HSE06 on r2SCAN geometries run on amorphous oxide of Ga and Zn in the atomic ratio 2:1, Ga atom (bonded to 5 O; 3.67 Å from the defect) at an O vacancy (charge +2; the missing O was bonded to 2 Ga and 1 Zn; nearest metals Ga at 2.0 Å, Ga at 2.3 Å, Zn at 2.5 Å, Ga at 3.1 Å and Ga at 3.4 Å) (remark: such values missed their lab check; a learned potential made the glass; includes a lasting rearrangement of the glass) finished: C_Q (e²qQ/h) of ⁷¹Ga = -11.4 MHz
LAK on r2SCAN geometries run on amorphous oxide of Ga and Zn in the atomic ratio 5:1, Ga atom (bonded to 5 O; 3.98 Å from the defect) at an O vacancy (charge +2; the missing O was bonded to 2 Ga and 1 Zn; nearest metals Zn at 2.2 Å, Ga at 2.4 Å, Ga at 2.9 Å, Zn at 3.3 Å and Ga at 3.3 Å) (remark: such values missed their lab check; a learned potential made the glass; includes a lasting rearrangement of the glass) finished: C_Q (e²qQ/h) of ⁷¹Ga = 7.4 MHz
LAK on r2SCAN geometries run on Ga2O3 (amorphous), Ga atom (bonded to 4 O at 1.78 to 1.93 Å), sample 7, generated by quenching, no defect introduced (remark: such values missed their lab check; a learned potential made the glass) finished: C_Q (e²qQ/h) of ⁷¹Ga = 24.9 MHz
DFT (r2SCAN) run on amorphous oxide of In and Ga in the atomic ratio 1:5, Ga atom (neighbours O at 1.86, 1.89 and 1.93 Å; H at 1.53 Å; nearest metal Ga at 3.12 Å; 1.53 Å from the defect) at interstitial H (charge -1; as H on metal; nearest metals Ga at 1.5 Å, Ga at 2.7 Å, Ga at 2.8 Å, Ga at 2.9 Å and Ga at 3.1 Å) (remark: such values missed their lab check; a learned potential made the glass; usually not the lowest form at this charge) finished: C_Q (e²qQ/h) of ⁷¹Ga = -28.9 MHz, EFG tensor asymmetry = 0.33
LAK on r2SCAN geometries run on amorphous In-Ga oxide (In:Ga = 2:1), Ga atom (bonded to 5 O; 3.56 Å from the defect) at an O vacancy holding one H (charge +1; as H on metal; the missing O was bonded to 2 In and 1 Ga; nearest metals In at 1.9 Å, Ga at 2.0 Å, In at 2.5 Å, In at 3.4 Å and In at 3.4 Å) (remark: such values missed their lab check; a learned potential made the glass) finished: C_Q (e²qQ/h) of ⁷¹Ga = 13.9 MHz
r2SCAN with semicore states run on In-Ga-Zn oxide (amorphous, 2:3:1 metal atomic ratio), Ga atom (bonded to 5 O at 1.83 to 2.20 Å), sample 8, generated by quenching, no defect introduced (remark: such values missed their lab check; a learned potential made the glass; the sign means little, as η is near 1) finished: C_Q (e²qQ/h) of ⁷¹Ga = -14.3 MHz
LAK on r2SCAN geometries run on In-Ga-Zn oxide (amorphous, 1:4:1 metal atomic ratio), Ga atom (bonded to 4 O; 2.57 Å from the defect) at interstitial H (charge -1; as a hydroxyl; nearest metals Zn at 2.4 Å, Ga at 2.5 Å, Zn at 2.6 Å, Ga at 2.6 Å and In at 3.1 Å) (remark: such values missed their lab check; a learned potential made the glass; metals trap two of the electrons, and in HSE06 such forms are almost never as stable as charge +1; includes a lasting rearrangement of the glass; the sign means little, as η is near 1) finished: C_Q (e²qQ/h) of ⁷¹Ga = 16.6 MHz
LAK on r2SCAN geometries run on In-Ga-Zn oxide (amorphous, 1:3:6 metal atomic ratio), Ga atom (bonded to 4 O; 3.41 Å from the defect) at interstitial H (charge -1; as a hydroxyl; nearest metals Zn at 2.5 Å, Zn at 2.6 Å, In at 2.7 Å, In at 2.8 Å and In at 3.1 Å) (remark: such values missed their lab check; a learned potential made the glass; metals trap two of the electrons, and in HSE06 such forms are almost never as stable as charge +1) finished: C_Q (e²qQ/h) of ⁷¹Ga = -22.2 MHz